Simulation summary

Within DFT-r2SCAN, Mn impurity at the Sigma 3 (111) symmetric tilt boundary about [1-10] in bcc Mo (most stable solute configuration, Γ = 1/0.69 atoms/nm²) is found to have a smallest Mn-Mo spacing around the Mn solute of 2.39 angstrom, a Bader partial charge of the Mn impurity atom of -0.19 e, a Hirshfeld-partitioned magnetic moment of solute Mn of 2.17 μB and a volume of the Voronoi polyhedron around the Mn solute of 14.4 Å3.